formula & space group & method & G [GPa] & tensile modulus [GPa] \\
\hline
Mn2FeGa3 & P4/mmm & r²SCAN & 64 & 161 \\